With r2SCAN meta-GGA, we obtain for one extra Zn atom in phosphosilicate glass whose P:Si atomic ratio is 1:8 (charge 0, mean over cells' lowest sites) (remark: this method missed its lab check; the glass is a bond-switching model) a first-neighbour distance of the Zn atom of 2.31 angstrom.
Calculations on an extra zinc atom in H-free silicon oxycarbide glass containing 9% C (charge +1, mean over cells' lowest sites) with r2SCAN meta-GGA (remark: this method missed its lab check; the glass is a bond-switching model) yield a first-neighbour distance of the Zn atom of 2.11 angstrom.